Calculated properties

## Te2O3F2 (No. 2)
r2SCAN, of the electrons alone, at long wavelengths results
Δn: 0.165
refr. index: 1.981

## LiMgBi (No. 216)
r2SCAN+rVV10 results
density ρ: 5.87 g/cm3
atomization energy per atom: 2.31 eV atom⁻¹
DOS(EF): 0.215 per eV per atom

## K3CuAu2As2 (No. 12)
r2SCAN results
magnetic moment per atom: 0.00 μB/atom

## CaLuReO6 (P2)
r2SCAN results
low-frequency dielectric constant: 12.5

## ScTiN2 (Fd-3m)
r2SCAN results
E_form: -2.07 eV atom⁻¹

## Rb2K2BeP2 (No. 166)
an independent-particle absorption spectrum (r2SCAN+rVV10, shifted to HSE06's gap) results
remark: by direct transitions alone, 0.78 eV above the indirect gap
photon energy at α = 1 × 10⁴ cm⁻¹: 2.46 eV

## Ba2UO2Cl2F4 (No. 12)
an independent-particle absorption spectrum (r2SCAN, shifted to HSE06's gap) results
ion-clamped dielectric constant within the independent-particle approximation (IPA): 2.92
νd: 42.3
variation of the optical absorption onset with polarisation: 0.90 eV
computed energy of the absorption threshold above the fundamental gap: 1.14 eV

## In3Te (No. 221)
r2SCAN+rVV10 results
V/N: 28.8 A^3/atom

## BaSnGe4 (No. 191)
r2SCAN results
V/N: 24.4 A^3/atom

## Li2BaMg2Si2 (No. 166), temperature: 300
a constant relaxation time in r2SCAN with spin-orbit coupling results
S (undoped, T = 300 K): -18 μV/K

## lithium tetrahydroborate (No. 82)
the Bethe-Salpeter equation for an X-ray absorption spectrum (on r2SCAN's bands) results
BSE absorption cross-section at the first Li K-edge peak: 21.4 Mb

## Zn2PtO4 (No. 91)
HSE06 results
computed VBM–CBM gap: 3.54 eV

## Sr2ZnO2Cl2 (I4/mmm)
r2SCAN+rVV10 results
V/N: 17.7 A^3/atom

## Lu2Sc2NH4 (No. 164), wavelength: 720, thickness: 10
PBE results
lowest principal plasma energy: 0.64 eV
720 nm reflectivity: 31 %
plasmonic quality factor −ε1/ε2 at 720 nm: 0.00
perceptual lightness L*: 66
a* (redness/greenness): -6
CIELAB b*: 6

## HoO(IO3) (Pca21)
HSE06 results
remark: 4f levels left out
computed VBM–CBM gap: 3.94 eV

## YCoGa5 (P4/mmm)
r2SCAN results
bulk modulus: 96 GPa